SrNbNO2 [I4cm] by r2SCAN -> formation energy -2.6 eV per atom
ScPt2Zn2Ga2 [R-3m] by HSE06 (remark: doubtful: it includes the strain energy of another functional's geometry) -> formation energy -0.8 eV per atom
RbTlI2 [R3m, rhombohedral] by vdW-DF-cx (remark: doubtful: it includes the strain energy of another functional's geometry) -> formation energy -1.3 eV per atom
ZrIrSb [P-42m] by HSE06 -> formation energy -0.9 eV per atom
Sn2TiTe2Se4 [C2/m, monoclinic] by LDA (remark: doubtful: it includes the strain energy of another functional's geometry) -> formation energy -0.5 eV per atom
CdIn2SnAs4 [I-42m, tetragonal] by PBEsol+D3(BJ) -> formation energy -0.1 eV per atom
Ta5Ru [C2/m] by SCAN+rVV10 (remark: doubtful: it includes the strain energy of another functional's geometry) -> formation energy -0.2 eV per atom
Sc8Te7Se5 [P1] by WC (remark: doubtful: it includes the strain energy of another functional's geometry) -> formation energy -1.5 eV per atom